First-principles data

Calculations on Ge-doped polar orthorhombic ZrO2 (Pca2₁) with Ge on 6.25% of cation sites ((001) film at +1% biaxial strain, one quasi-random Zr30Ge2O64 cell, uniform polarization reversal with oxygen crossing the cation planes, through Pbcm) with DFT (PBEsol) (remark: not checked against measurements) yield an activation barrier for ferroelectric switching of 163.1 meV per formula unit, a ΔE(reversed − initial), same dopant site occupancy of 0.3 meV per formula unit and a spontaneous polarisation along c, taken as half the switched charge of 77.9 μC/cm².
Calculations on CH3CCH2/ε-TaN(10-11) (N-terminated surface) with rev-vdW-DF2 (remark: this method missed its lab check) yield an E_form using CH4 gas and H2 gas as references of 1.15 eV.
With r2SCAN+rVV10, we obtain for the reaction O-H* + O-MoOCl3* → (O)2MoOCl2* + HCl (later ligand exchange; following O-H* + MoOCl4 → O-MoOCl3* + HCl; the grafted Mo is bonded to one O and one OH of the surface) on a-SiO2 with 4.1 OH/nm² (1.45 nm² cell) (remark: one patch of a glass that a learned potential made) a d(H–Cl) at the TS (bond formed) of 1.68 Å, a d(O–H) at the TS (bond cleaved) of 1.11 Å, a d(Mo–Cl) at the TS (bond cleaved) of 3.35 Å and a lower bound on the imaginary frequency of the transition state of 53 cm^-1.
With DFT (r2SCAN), we obtain for a Zn atom (with a share of the trapped electrons; neighbours O at 1.95, 1.96 and 2.37 Å; nearest metal Zn at 2.58 Å; 3.72 Å from the defect) at an O vacancy holding one H (charge -1; as H on metal; the missing O was bonded to 2 Ga and 2 Zn; nearest metals Ga at 1.8 Å, Ga at 2.2 Å, Zn at 2.4 Å, Zn at 2.6 Å and Zn at 2.9 Å) in amorphous In-Ga-Zn-O (In:Ga:Zn = 1:3:6) (remark: such values missed their lab check; a learned potential made the glass; metals trap two of the electrons, and in HSE06 such forms are almost never as stable as charge +1) a C_Q(⁶⁷Zn) of 29.0 MHz and an asymmetry parameter η of the electric field gradient tensor of 0.23.
Calculations on the Cu interstitial in wurtzite zinc monoxide (space group P63mc, hexagonal) (charge +1, no free-carrier scattering, 1e20 defects/cm³, averaged over directions) with HSE06 (partly with r2SCAN force constants) + T-matrix and Boltzmann transport (remark: the same calculation in r2SCAN missed its lab check on dopants that give free carriers; the defect's scattering is probably a little low) yield a κL reduction at 300 K of 39 % and an increase in inverse thermal conductivity at 300 K of 12 m K/kW.
Calculations on an isolated pair of neutral Al and Tc atoms (lowest electronic state found, spin-unrestricted) with scalar-relativistic r2SCAN yield an expectation value of the S² operator with the atoms 0.5 Å apart of 0.00, an expectation value of the S² operator with the atoms 0.6 Å apart of 0.00, an expectation value of the S² operator with the atoms 0.7 Å apart of 1.20, an expectation value of the S² operator with the atoms 0.8 Å apart of 0.38, an expectation value of the S² operator with the atoms 0.9 Å apart of 0.00 and an expectation value of the S² operator with the atoms 1 Å apart of 0.00.
With ωB97M-V with measured sublimation enthalpies and rev-vdW-DF2's formation energy of the solid, we obtain for the reaction Ni(PF3)4(g) + 2 SiH3Cl(g) → NiSi(s) + 4 PF3(g) + SiCl2(g) + 3 H2(g) (remark: this method missed its lab check) a ΔH_rxn(298 K) of 1.22 eV.
With RPBE + transition-state theory with r2SCAN vibrations, we obtain for lutetium monosilicide (LuSi) (space group Cmcm, orthorhombic) (0.2 at.% excess Lu) (remark: the same calculation in r2SCAN missed its lab check on diffusion in compounds; a lower path may exist) an activation energy for net-transport (not tracer) diffusion of Si along the b axis at 300 °C of 3.64 eV, a log₁₀(Db / cm² s⁻¹) for net Si transport at 100 °C (non-tracer) of -51.2, a log₁₀(Db / cm² s⁻¹) for net Si transport at 300 °C (non-tracer) of -34.0 and a log₁₀(Db / cm² s⁻¹) for net Si transport at 400 °C (non-tracer) of -29.3.